Calculated properties

## amorphous ternary oxide containing gallium and zinc in a mole ratio of 1 to 5, O atom (bonded to 1 Ga and 2 Zn at 1.82 to 1.90 Å), defect-free, quenched sample 6
HSE06 on r2SCAN geometries results
remark: such values missed their lab check; a learned potential made the glass
oxygen-17 quadrupolar coupling C_Q: 4.31 MHz

## amorphous indium gallium zinc oxide with an atomic ratio of In:Ga:Zn = 1:1:2, O atom (bonded to 1 In and 2 Zn; 3.09 Å from the defect) at an O vacancy holding one H (charge -1; as H on metal; the missing O was bonded to 1 In, 1 Ga and 2 Zn; nearest metals In at 2.0 Å, Zn at 2.0 Å, Zn at 2.1 Å, Ga at 2.2 Å and Zn at 3.4 Å)
LAK on r2SCAN geometries results
remark: such values missed their lab check; a learned potential made the glass; metals trap two of the electrons, and in HSE06 such forms are almost never as stable as charge +1
oxygen-17 quadrupolar coupling C_Q: 3.31 MHz